Computed values

strontium calcium yttrium oxide SrCaY₄O₈ (F-43m, No. 216); SOGGA; calculated band-gap energy: 3.86 eV
Mg4SSe2Te (C222); DFT (PBEsol); m_h* (harmonic average over directions): 1.292 m₀
TiNb2In (P42/mmc); r2SCAN meta-GGA; DOS within ~0.2 eV of E_F: 1.303 states/eV per atom
Ca₂SiS₄ (P2₁/m, No. 11); r2SCAN meta-GGA; m_h* (harmonic average over directions): 0.787 m₀
chromium vanadium oxide CrVO₄ (Cmmm, No. 65); DFT (PBEsol) (remark: doubtful); net spin moment: 0.50 μB per atom
tantalum tungsten molybdenum selenide TaWMo₂Se₈ (P-6m2, No. 187), (0001) in-plane biaxial strain of -1.5%; r2SCAN meta-GGA; DOS within ~0.4 eV of E_F: 0.214 states/eV per atom
lead indium oxide PbIn₂O₄ (R-3m, No. 166); rev-vdW-DF2; volume: 16.3 Å³/atom
InTaNi2 (P4/mmm); PET-OMat-S (machine-learned potential); formation energy: -0.17 eV atom⁻¹
indium scandium oxide In₃ScO₆ (R-3, No. 148); r2SCAN meta-GGA; K_0: 168 GPa
Mn₂CrGeS₆ (R3, No. 146); PBEsol+DMFT; calculated band-gap energy: 0.00 eV
intermetallic Mg₄Sc₆HfZr (I4/mmm, No. 139), (001) in-plane biaxial strain of +1%; HLE17; DOS within ~0.4 eV of E_F: 1.268 states/eV per atom
strontium lead selenide Sr₄PbSe₅ (I4/mmm, No. 139); HSE06 hybrid DFT; calculated minimum direct band gap: 1.822 eV
CaNaAuGeS₄ (C2, No. 5), -4.5% equibiaxial strain in (010), other strain components zero; r2SCAN meta-GGA; m_h* (harmonic average over directions): 0.826 m₀; mean biaxial stress (tension positive): -5.584 GPa
intermetallic Y₃Rh₂CuIn₃ (P-62m, No. 189); r2SCAN meta-GGA; density: 7.756 g/cc; average nearest-neighbor distance: 2.828 Å; unit-cell edge length a: 7.597 Å; length of lattice vector c: 3.772 Å; mean Cu-site bond distance (CN = 9): 2.844 Å
lead mercury telluride Pb₃Hg₅Te₈ (P3m1, No. 156); r2SCAN meta-GGA; volume: 39.6 Å³/atom
intermetallic Zn₂AuAl (P4/mmm, No. 123); DFT (PBEsol) (remark: without LO-TO splitting); ω_max(Γ): 240 cm-1